{"compound": "RbTlCuAuI4", "space_group": "C2", "method": "r2SCAN0", "remark": "doubtful: the cell and its end members may not have kept one structure", "RbTlAu2I4–RbTlCu2I4 mixing energy (I222 endmembers as reference) [meV atom⁻¹]": -4.436}